Computed values

We ran mBEEF on S substituting for O in IrO2 (space group P42/mnm) (1 in 16) and found that its density of states within about 0.4 eV of the Fermi level is 0.461 states/eV per atom.
We ran MS1 on Hf on the Zr site in ZrTiIr (space group #12) (1-in-12 replacement) and found that its density of states within about 0.4 eV of the Fermi level is 0.725 states/eV per atom.
When a neutral Hf vacancy in Sr2HfAlO6 (space group Fm-3m) (40-atom cell) is calculated with r2SCAN, the density of states within about 0.4 eV of the Fermi level is 0.808 states/eV per atom.
When RuRhNiAl3 (space group #99) is calculated with N12, the density of states within about 0.4 eV of the Fermi level is 0.332 states/eV per atom, the shear modulus (Hill average) is 115.1 GPa, the Young's modulus (Hill average) is 290.4 GPa, the elastic constant C11 is 333.3 GPa, the elastic constant C12 is 141.6 GPa and the elastic constant C13 is 134.2 GPa.
When La2Ir4CuAs3 (space group #115) is calculated with r2SCAN, the density of states within about 0.4 eV of the Fermi level is 0.397 states/eV per atom.
When MgRu6As4 (space group #187) is calculated with HISS, the density of states within about 0.4 eV of the Fermi level is 0.357 states/eV per atom.
We ran HSE06 on WTiMo2Te8 (space group #1) and found that its density of states within about 0.4 eV of the Fermi level is 0.331 states/eV per atom.
We ran PBEsol on a neutral As-on-Pt antisite (next to 1 As) in Ba2Pt8As (space group Cm) (33-atom cell) and found that its density of states within about 0.4 eV of the Fermi level is 0.539 states/eV per atom.
We ran LDA on CsCuAs (space group #12) and found that its density of states within about 0.4 eV of the Fermi level is 0.636 states/eV per atom.
When Sr on the Ba site (8-fold site) in Ba3Zn2Sn2 (space group #12) (1-in-12 replacement) is calculated with PBEsol, the density of states within about 0.4 eV of the Fermi level is 0.667 states/eV per atom.
When Co on the Ni site in Ru2Ni (space group #63) (1-in-12 replacement) is calculated with PBEsol, the density of states within about 0.4 eV of the Fermi level is 1.081 states/eV per atom.
We ran SCAN on As substituting for Ge (next to 1 Ge and 3 Sn) in Sn5Ge7 (space group P3) (1 in 21) and found that its density of states within about 0.4 eV of the Fermi level is 0.189 states/eV per atom.
When a neutral Rh antisite on the Sb site (5-fold site) in La2YRh4Sb3 (space group #115) (30-atom host supercell) is calculated with HSE03, the density of states within about 0.4 eV of the Fermi level is 0.539 states/eV per atom.
When a neutral vacant Rh site (site 4 of 4) in Ti2IrRh9 (space group #123) (48-atom host supercell) is calculated with PBEsol, the density of states within about 0.4 eV of the Fermi level is 0.929 states/eV per atom.
We ran MS1 on Co substituting for Pt in PtAl5 (space group I4/mcm) (1 in 4) (remark: doubtful) and found that its density of states within about 0.4 eV of the Fermi level is 0.271 states/eV per atom.
We ran r2SCAN+SOC on Pb on the In site (6-fold site) in Pd2In3 (space group #164) (1-in-18 replacement) and found that its density of states within about 0.4 eV of the Fermi level is 0.277 states/eV per atom.
We ran r2SCAN on a neutral vacant Sc site in ScHf2NiCu2Al3 (space group #38) (36-atom host supercell) and found that its density of states within about 0.4 eV of the Fermi level is 0.598 states/eV per atom.
We ran BEEF-vdW on Pd on the Sn site in NiAs-type SnCu (space group #194) (1-in-16 replacement) and found that its density of states within about 0.4 eV of the Fermi level is 0.384 states/eV per atom.
When a neutral C interstitial in Mg6In2Ga (space group #189) (27-atom host supercell) is calculated with r2SCAN (remark: doubtful), the density of states within about 0.4 eV of the Fermi level is 0.328 states/eV per atom.
We ran mBEEF on Br substituting for Cl in EuBi2O4Cl (space group P4/mmm) (1 in 4) and found that its density of states within about 0.4 eV of the Fermi level is 0.217 states/eV per atom, its spin polarisation near the Fermi level is 98.38 %, its net spin moment of the cell is 24 μB and its largest spin moment on one atom is 6.089 μB.
When a neutral Ta-on-Hf antisite (site 2 of 2) in Hf3Ta4C7 (space group C2/m) (42-atom cell) is calculated with r2SCAN, the density of states within about 0.4 eV of the Fermi level is 0.242 states/eV per atom.
When Sb on the Hf site in HfVS4 (space group #164) (1-in-6 replacement) is calculated with rVV10, the density of states within about 0.4 eV of the Fermi level is 0.477 states/eV per atom, the spin polarisation near the Fermi level is 73.50 %, the net spin moment of the cell is 6.038 μB and the largest spin moment on one atom is 1.172 μB.
We ran HSE12 on Ag7In6 (space group #166) (remark: doubtful) and found that its density of states within about 0.4 eV of the Fermi level is 0.289 states/eV per atom.
When MgCu2-type CePt2 is calculated with PBEsol, the density of states within about 0.4 eV of the Fermi level is 2.649 states/eV per atom, the spin polarisation near the Fermi level is 39.78 % and the largest spin moment on one atom is 0.500 μB.